Task: estimate the rev-vdW-DF2 result for the reaction Mo(CH2CHCH2)Cp(CO)2* → Mo(CH2CHCH2)Cp(CO)* + CO* on Mo(110) precovered with 1.7 (Cp) per nm² (periodic surface cell of 1.75 square nanometres) (remark: this method missed its lab check on clean surfaces' barriers).
Answer: transition-state energy relative to the gas-phase reactant -4.63 eV and difference in gas-referenced transition-state energy between the covered and clean surfaces (covered − clean) 0.16 eV